formula, space group, system, functional, electronic density of states near the Fermi level (within about 0.4 eV) [states/eV per atom]
Y2RuFeSi2, P-4m2, -, DFT-PBEsol, 0.858
Ca₂Rh₆B, "Fm3̄m, no. 225", "neutral Rh-on-Ca antisite defect, cell size N_atoms = 36", HISS, 0.469
Ru₇Rh₂Ni, "P3m1, no. 156", "Pt incorporated on the Rh sublattice (next to 6 Rh and 6 Ru), 16.7% Pt substitution", hybrid DFT (HSE06), 0.728
TaMo₄, "I4/mmm, no. 139", -, DFT (LDA), 0.511
NbNi4Ag, F-43m, -, hybrid DFT (HSE06), 0.476
PtGaGe, "F4̄3m, no. 216", "Cu incorporated on the Pt sublattice, 1 out of 8", DFT-PBEsol, 0.297
Sc₂CoSi₂, "C2/m, no. 12", "neutral Sc vacancy (10-fold site), cell size N_atoms = 30", DFT (r2SCAN), 0.628
Sc₄ZrPd₅, "P4/mmm, no. 123", "Mg incorporated on the Sc sublattice (site 2 of 2), 12.5% Mg substitution", HSE12, 0.534
D022 NbAl₃, -, "As incorporated on the Nb sublattice, 11.1% As substitution", hybrid DFT (HSE06), 0.148
LaCr₆S₈, "R3̄, no. 148", -, DFT (r2SCAN), 0.424
ZnGaSnSb₃, "Imm2, no. 44", "neutral Sb-on-Sn antisite defect, cell size N_atoms = 30", hybrid DFT (HSE06), 0.102
Cr₂C, "R3̄m, no. 166", -, DFT (r2SCAN), 0.839